Calculations on a Ti atom (bonded to 5 N at 2.00 to 2.17 Å; 2.2 Å from the defect's centre; 4.5 Å into the electrode from the electrode's outer plane) at an N vacancy (4.4 Å into the electrode from the electrode's outer plane) in a stack of monoclinic HfO2(010) between TiN(001) electrodes with 7.5 more O per nm² with PBEsol ΔSCF on r²SCAN geometries (remark: atoms' shifts narrowly missed their lab check; one small model of the interface) yield a ΔBE (Ti 2p, same atom, with defect minus without) of -0.21 eV, a Ti 2p binding-energy shift excluding final-state screening, vs. the same atom with no defect of -0.27 eV and a Ti 2p chemical shift due to final-state effects, relative to the same atom in the defect-free system of 0.06 eV.
With B3LYP-D4/C-PCM, we obtain for the intermediate in aqueous H$_{2}$F$_{3}$⁻ cleavage of the Si-N bond of Si(NHSiH$_{3}$)(OH)$_{2}$-NHSiH$_{3}$, a Si3N4 cluster model (3 further explicit waters, etchant at 1 mol/L, associative path; at this point: adduct) a Si-N bond distance (bond to the leaving group) of 1.998 Å, a Si–F bond distance (new bond) of 1.724 Å and an angle between the newly bound group and the leaving group at the reaction center of 177 degrees.
With HSE06, we obtain for the Al$_{\mathrm{Hf}}$-Sc$_{\mathrm{Hf}}$ complex in baddeleyite-type hafnium dioxide (charge -1, spin 1/2, about C1 symmetry, nucleus: Hf with 7 O at 2.04 to 2.25 Å, 6.7 Å from the atom with the most spin) (remark: this charge is never the stable one; the isotropic part lacks core polarization) a hafnium-177 hyperfine interaction tensor eigenvalue closest to zero of 1.15 MHz, a hafnium-177 hyperfine interaction tensor eigenvalue with the middle absolute value of 1.17 MHz and a ¹⁷⁷Hf principal hyperfine coupling constant (largest in magnitude) of 1.66 MHz.
Calculations on Mg-doped polar orthorhombic (Pca2_1) ZrO$_{2}$ with Mg on 3.12% of cation sites, compensating vacancies on 1.56% and uncompensated vacancies on 1.56% of the O sites (zero stress, one Zr$_{31}$MgO$_{62}$ special quasirandom structure (SQS)) with r²SCAN+rVV10 yield a cell volume per cation of 33.80 Å^3 and an average polar anion displacement relative to the fluorite structure of 0.275 Å.
Calculations on the reaction MoCp2Cl2* → Mo(cyclo[CCHCHCHCH])CpCl2* + H* on Mo(110) precovered with 11.4 H per nm² (1.75 nm² cell) with RPBE//rev-vdW-DF2 (remark: an adsorbed state may be short-lived) yield a reaction barrier measured from the adsorbed reactant of 1.43 eV.
With r2SCAN, we obtain for R3m-structured InGaZnO$_{4}$ with 4.9×10²⁰ Si atoms per cubic centimeter in place of 4% of its Zn atoms (Ga and Zn ordered into separate layers, periodic C$_{1h}$ impurity centers in the neutral charge state, lattice vectors from r2SCAN before doping, SOC off) (remark: not checked against measurements) a ratio of free-electron concentration to dopant concentration of 2.
With r2SCAN, we obtain for an O atom (bonded to 1 In and 2 Ga; 2.67 Å from the defect) at an O vacancy holding two H (charge 0; as two H on metals; the missing O was bonded to 1 In and 2 Zn; nearest metals Zn at 2.0 Å, In at 2.0 Å, Zn at 2.3 Å, In at 3.2 Å and Ga at 3.5 Å) in amorphous In-Ga-Zn oxide (In:Ga:Zn = 3:1:2) (remark: not checked against measurements; a learned potential made the glass; with the core hole its sign may differ) an initial-state ΔBE(O 1s) vs. the O mean in the defect-free film of 0.01 eV and an O 1s BE shift (initial state only, same atom, defective minus pristine) of -0.14 eV.
With r2SCAN, we obtain for niobium at the coincidence-lattice interface of ruthenium (0001) with the titanium-terminated (111) face of TiN (solute on the most compressed Ru site, one per 1.01 nm², 16:13 cell match, 13.9° rotation, TiN strain 0.3% and 0.3%) (remark: not checked against measurements; an idealized interface, with no sites tried inside the TiN) a segregation energy relative to a substitutional site in bulk Ru (negative = favorable segregation) of 0.00 eV.
With PBE0-D3(BJ) on r²SCAN+rVV10 geometries, we obtain for the reaction Te-O + H2O → Te-OH + H-O of one molecule with one Te-O bond in TeO$_{2}$ in non-crystalline form (scission of a representative 2.13 Å bond, with 4 O around the attacked tellurium and 2 Te subtending 132° at the leaving oxygen) (remark: not checked against measurements; a learned potential made the glass; other bonds change too) a pre-reaction complex (PRC) formation energy from the free gas molecule and the empty glass host of -0.24 eV.
Calculations on an orthorhombic (Pca2_1) Hf$_{0.5}$Zr$_{0.5}$O$_{2}$(001) ferroelectric capacitor with Mo(110) electrodes at zero bias (8 cation planes thick, ordered alloy, bcc Mo strained to fit the film, abrupt single-domain model, polarization counted from cubic fluorite, with Pt in place of the metal of the electrode's first plane at its top interface, at the bottom electrode) with RPBE on r²SCAN+rVV10 geometries (remark: the same calculation in r2SCAN+rVV10 missed its lab check; an electrode reconstructed; includes any change in the interface's bonding) yield a ΔΦ$_{B}$ for electrons (P away from electrode − P toward electrode) of 0.32 eV.
With LDA, we obtain for wurtzite GaN with Mg on 12.5% of the cation sites and Sn on 12.5% of the cation sites (stress-free, one quasi-random Ga36Mg6Sn6N48 cell) (remark: not checked against measurements) a longitudinal acoustic velocity along c (open circuit) of 7.57 km s⁻¹.
With r²SCAN molecular dynamics, we obtain for one impact of a neutral 50 eV Ar atom on β-Si$_{3}$N$_{4}$(0001), 6.0 nm⁻² NH$_{2}$ + 6.0 nm⁻² NH, + 5.3 nm⁻² HCl (normal incidence at 0 K, aimed 0.1 Å off the highest Si, the path missing an H 4.1 Å above the top by 1.22 Å and a second H 3.1 Å above the top by 0.33 Å) (remark: not checked against measurements; a longer run might end differently; one trajectory, not a mean) a relaxed depth of the Ar that stays below the host's highest atom, negative above it of -5.6 Å, a distance from the Ar that stays to the nearest H atom (after relaxing) of 5.36 Å, a number of unrestored bonds in the slab between the remaining atoms, after relaxing of 0.00 and a N$_{new}$, new bonds in the slab between remaining atoms after relaxing of 1.